amorphous InGaZnO4 of low density (5.53 g/cm³), In atom (neighbours O at 2.11, 2.14, 2.18 and 2.24 Å; H at 1.85 Å; nearest metal Zn at 2.82 Å; 1.85 Å from the defect) at an O vacancy holding one H (charge 0; as H on metal; the missing O was bonded to 2 In and 1 Ga; nearest metals In at 1.7 Å, In at 2.1 Å, Ga at 2.9 Å, Zn at 3.0 Å and Ga at 3.1 Å) by LAK on r2SCAN geometries (remark: a learned potential made the glass; it may ionize in a larger cell; this form is never the stable one in HSE06) => net s spin on the atom (in its PAW sphere) -0.002 electrons, net p spin on the atom (in its PAW sphere) 0.020 electrons, net d spin on the atom (in its PAW sphere) 0.013 electrons